First-principles data

Calculations on Al3AuMg3Si2 [P-62m, No. 189] with r2SCAN (remark: metallic, and in good metals electrons carry most of the heat) yield an electronic thermal conductivity by Wiedemann Franz at 300 K of 33 W/(m K), a bulk over shear modulus of 1.71, a longitudinal sound speed of 6.06 km/s, a transverse sound speed of 3.47 km/s, a mean sound speed of 3.86 km/s, a Debye temperature of 442 K and a minimum lattice thermal conductivity of 1.1 W/(m K).
Calculations on silver iron oxide [C2/c, No. 15] with r²SCAN+U yield a formation energy of -1.11 eV/atom.
Calculations on zinc-blende ZnSe [F-43m] with r2SCAN yield a bulk modulus of 65 GPa. In experiments on it, the bulk modulus is 64 GPa.
Calculations on TlCd2F5 [Cmcm] with r2SCAN yield an energy above hull of 48 meV/atom, a cohesive energy of 3.38 eV/atom, a density of 6.26 g/cm³ and a formation energy with spin-orbit coupling of -2.274 eV/atom.
With r2SCAN, we obtain for PtDySi [Pnma, No. 62] a shear modulus of 68.5 GPa, a Young's modulus of 177 GPa, a Poisson ratio of 0.29, a density of 11.5 g/cm³, a hydrostatic bulk modulus of 140 GPa and a universal anisotropy index of 0.27.
Calculations on C15H12Br2N2 [P-1, No. 2] with r²SCAN+rVV10 yield a distance to the next valence band of 0.03 eV.
Calculations on Pt2CeB [P6_222, No. 180] with r2SCAN yield a unscreened plasma energy of free electrons of 2.29 eV, a least unscreened plasma energy over polarisations of 1.95 eV, a lowest plasmon of 11.94 eV, a sunlight absorbed by an opaque piece of 47 %, a daylight through a 10 nm film of 29 % and a width of hyperbolic range of 0.00 eV.
With r2SCAN, we obtain for Ga5RhZr3 [P-62m, No. 189] a resistivity times mean free path along worst axis of 32.6 ×10⁻¹⁶ Ω m².